We ran r2SCAN on K3GdNb2O8 in P-3m1 and found that its magnetic moment is 0.5 μB/atom. When LaCoIrGe2 in I-4m2 is calculated with r2SCAN, the mean Bader basin volume (La) is 20.9 Å³, the mean Bader basin volume (Co) is 13.8 Å³, the mean Bader basin volume (Ir) is 21.8 Å³ and the mean Bader basin volume (Ge) is 17.4 Å³. When ZnCuBa2O4 in No. 123 is calculated with r2SCAN+U, the energy above hull is 78 meV/atom and the density is 5.54 g/cm³. We ran r2SCAN+rVV10 on Ni2AsTe2 in No. 194 and found that its mean Bader basin volume (Ni) is 11.7 Å³, its mean Bader basin volume (As) is 17.6 Å³ and its mean Bader basin volume (Te) is 29.3 Å³. When UFeCsN3 in No. 11 is calculated with r2SCAN shifted to the HSE06 gap, the refractive index at 589 nm (at 52° from c) is 2.15, the refractive index at 589 nm (at 33° from a) is 2.19 and the refractive index at 589 nm (at 13° from b) is 2.62. We ran r2SCAN on SnIrEr in No. 189 and found that its shear modulus is 47.4 GPa, its Young's modulus is 127 GPa, its Poisson ratio is 0.34, its density is 12.9 g/cm³, its hydrostatic bulk modulus is 132 GPa and its universal anisotropy index is 1.0. We ran r2SCAN on Cu4PtHf in No. 216 and found that its formation energy is -0.4 eV/atom. We ran r2SCAN on MgAg2F4 in No. 65 and found that its field gradient Vzz (Ag) is -6.17 ×10²¹ V/m², its field gradient's asymmetry (Ag) is 0.15, its field gradient Vzz (Mg) is 0.89 ×10²¹ V/m², its field gradient's asymmetry (Mg) is 0.23, its quadrupole coupling size (Mg) is 4.30 MHz and its highest NQR line (Mg) is 1.28 MHz. Measurements on ZnIn2S4 (phase not stated) find a band gap of 2.6 eV (single crystal, photoelectric measurements). When zinc indium sulfide (ZnIn2S4) in No. 160 is calculated with r2SCAN + spin-orbit coupling, the r2SCAN gap with the coupling is 0.56 eV. When A-site-ordered perovskite Fe4Cu3NdO12 is calculated with r2SCAN+U, the field gradient Vzz (Nd) is 0.00 ×10²¹ V/m², the field gradient Vzz (Cu) is -13.5 ×10²¹ V/m², the field gradient's asymmetry (Cu) is 0.25, the quadrupole coupling size (Cu) is 71.6 MHz, the highest NQR line (Cu) is 36.2 MHz and the field gradient Vzz (Fe) is -0.49 ×10²¹ V/m². We ran r2SCAN shifted to the HSE06 gap on LuSrGe4N7 in No. 186 and found that its onset of direct absorption at 1 per μm is 3.41 eV, its theoretical onset above band gap is 0.45 eV, its onset of direct absorption at 10 per μm is 4.94 eV, its direct absorption at 589 nm is 0.00 per μm and its efficiency of an ideal solar cell 0.5 μm thick by direct absorption is 1.5 %. We ran r2SCAN shifted to the HSE06 gap on GaNi2Zr2Sb in No. 122 and found that its refractive index at 589 nm (across c) is 4.47 and its refractive index at 589 nm (along c) is 4.89.